monoclinic ZnPS$_3$ [#12], neutral S antisite on the P site (SP), calculated in a cell of 30 atoms
functional: PBE+D3(BJ)
remark: doubtful: the moment doesn't fit the electron count, so bands are partly filled on this k-mesh
total magnetic moment per cell: 0.778 Bohr magnetons
largest local spin magnetic moment μ$_{spin}$: 0.114 Bohr magnetons